DFT results

Cu(111) (clean surface), C atom (bonded to 3 H and C) of intact adsorbed HNEtMe, coverage 1.14 per nm² by r²SCAN ΔSCF on r²SCAN+rVV10 geometries (remark: not checked against measurements; the hole is probably overscreened in this small cell) → core-level C 1s binding-energy shift (relative to C bonded to 3 H and C in gaseous HNEtMe, after adding the adsorbate-free surface's work function) -0.80 eV, final-state (screening) part of the C 1s shift (relative to C bonded to 3 H and C in gaseous HNEtMe, after adding the adsorbate-free surface's work function) -2.15 eV
hydroxylated α-Al2O3(0001), with 15.3 bridging OH per nm², C atom (in a molecule with no bond to the surface; bonded to 3 H and C; one of 12 alike) of intact adsorbed Hf(OtBu)4, coverage 0.73 per nm² by PBEsol ΔSCF on r²SCAN+rVV10 geometries (remark: not checked against measurements) → core-level C 1s binding-energy shift (relative to C bonded to 3 H and C in gaseous Hf(OtBu)4) -0.85 eV
bare Mo(110), C atom (bonded to 2 H, N and C) of intact adsorbed (3-aminopropyl)triethoxysilane, coverage 0.65 per nm² by r²SCAN ΔSCF on r²SCAN+rVV10 geometries (remark: not checked against measurements) → core-level C 1s binding-energy shift (relative to C bonded to 2 H, N and C in gaseous APTES, after adding the adsorbate-free surface's work function) -0.03 eV, initial-state part of the C 1s shift (relative to C bonded to 2 H, N and C in gaseous APTES, after adding the adsorbate-free surface's work function) 2.48 eV, final-state (screening) part of the C 1s shift (relative to C bonded to 2 H, N and C in gaseous APTES, after adding the adsorbate-free surface's work function) -2.51 eV
hydroxyl-covered monoclinic HfO2(001) with a bridging OH density of 7.6 × 10¹⁴ cm⁻², C atom (in C11H24N3Zr; bonded to H, 2 C and Zr) of reacted ZrCp(NMe2)3 (turned into C11H24N3Zr (with H from the slab, on Hf and O)), coverage 0.95 per nm² by HSE06 ΔSCF on r²SCAN+rVV10 geometries (remark: not checked against measurements; other products may be lower) → ΔBE(C 1s) vs. gas-phase ZrCp(NMe2)3 C bonded to H, 2 C and Zr -1.34 eV
NiAl(110) (clean surface), C atom (bonded to 2 H and 2 C; one of 2 alike) of intact adsorbed BuSH, coverage 1.08 per nm² by r²SCAN ΔSCF on r²SCAN+rVV10 geometries (remark: not checked against measurements; the hole is probably overscreened in this small cell) → core-level C 1s binding-energy shift (relative to C bonded to 2 H and 2 C in gaseous BuSH, the lower in binding energy of 2 such, after adding the adsorbate-free surface's work function) -0.71 eV, initial-state part of the C 1s shift (relative to C bonded to 2 H and 2 C in gaseous BuSH, the lower in binding energy of 2 such, after adding the adsorbate-free surface's work function) 0.82 eV, final-state (screening) part of the C 1s shift (relative to C bonded to 2 H and 2 C in gaseous BuSH, the lower in binding energy of 2 such, after adding the adsorbate-free surface's work function) -1.53 eV
bare W(110), C atom (bonded to 2 H, C and Ru, and to W of the surface) of intact adsorbed RuCpEt(CO)2, coverage 0.88 per nm² by r²SCAN ΔSCF on r²SCAN+rVV10 geometries (remark: not checked against measurements) → core-level C 1s binding-energy shift (relative to C bonded to 2 H, C and Ru in gaseous RuCpEt(CO)2, after adding the adsorbate-free surface's work function) -0.52 eV, initial-state part of the C 1s shift (relative to C bonded to 2 H, C and Ru in gaseous RuCpEt(CO)2, after adding the adsorbate-free surface's work function) 1.96 eV, final-state (screening) part of the C 1s shift (relative to C bonded to 2 H, C and Ru in gaseous RuCpEt(CO)2, after adding the adsorbate-free surface's work function) -2.48 eV
Ru(0001) surface with a monolayer of hydrogen adsorbed at fcc hollow sites, C atom (bonded to 2 H, N and C; one of 4 alike) of intact adsorbed SiH2(NEt2)2, coverage 0.63 per nm² by r²SCAN ΔSCF on r²SCAN+rVV10 geometries (remark: not checked against measurements; at best metastable, as a reacted form is lower) → core-level C 1s binding-energy shift (relative to C bonded to 2 H, N and C in gaseous SiH2(NEt2)2, after adding the adsorbate-free surface's work function) -0.70 eV, initial-state part of the C 1s shift (relative to C bonded to 2 H, N and C in gaseous SiH2(NEt2)2, after adding the adsorbate-free surface's work function) 1.18 eV, final-state (screening) part of the C 1s shift (relative to C bonded to 2 H, N and C in gaseous SiH2(NEt2)2, after adding the adsorbate-free surface's work function) -1.88 eV
low-cristobalite SiO2 (101) facet terminated by single silanols at 4.9/nm², C atom (in C7H14HfN3; bonded to 3 H and N; one of 2 alike) of the adsorbed product of the step O-Hf(C5H5)(NMe2)2* + N2H4 → O-Hf(C5H5)(NMe2)(NHNH2)* + HNMe2 (earlier: HfCp(NMe2)3 binds at O-H and loses NMe2 as HNMe2), coverage 0.61 per nm² by PBEsol ΔSCF on r²SCAN+rVV10 geometries (remark: not checked against measurements; the product may have lower forms) → carbon 1s binding energy relative to that of C bonded to 3 H and one N in cyclopentadienyl tris(dimethylamino)hafnium vapour 0.36 eV
clean (-111) face of ZrO2 in the monoclinic phase, C atom (bonded to 3 H and C; one of 4 alike) of intact adsorbed SiH3(NiPr2), coverage 0.75 per nm² by HSE06 ΔSCF on r²SCAN+rVV10 geometries (remark: not checked against measurements) → BE(C 1s) − BE(C 1s, C bonded to 3 H and C in SiH3(NiPr2) gas) -0.79 eV
Ti(0001) (clean surface), C atom (in C3H7O; bonded to H, O and 2 C) of reacted iPrOH (split into C3H7O (on Ti) and H (on Ti)), coverage 0.84 per nm² by RPBE ΔSCF on r²SCAN+rVV10 geometries (remark: not checked against measurements; other products may be lower) → core-level C 1s binding-energy shift (relative to C bonded to H, O and 2 C in gaseous iPrOH, after adding the adsorbate-free surface's work function) -1.15 eV
SiO2 on a 4H-SiC(11-20) substrate, C atom (bonded to 3 Si at 1.77 to 1.78 Å; 2.1 Å from the defect's centre; 5.5 Å into the 4H-SiC from the interface) at a Si vacancy (charge -3; spin moment 1 μB; 3.8 Å into the 4H-SiC from the interface) in a stack by r²SCAN ΔSCF on HSE06 geometries (remark: atoms' shifts narrowly missed their lab check; one small model of the interface; the mean of any spin-split line) → C 1s binding energy shift with respect to the average in the interior of defect-free 4H-SiC -3.09 eV
RuAl(110) (clean surface), C atom (in C2H5N; bonded to 3 H and N) of reacted Ta(NMe2)5 (split into C8H24N4Ta (on Al and Ru), C2H5N (on Al and Ru) and H (on Ru)), coverage 1.00 per nm² by RPBE ΔSCF on r²SCAN+rVV10 geometries (remark: not checked against measurements; other products may be lower) → C 1s binding energy plus the adsorbate-free surface's work function, minus the 1s binding energy of C bonded to 3 H and N in gas-phase Ta(NMe2)5 -0.29 eV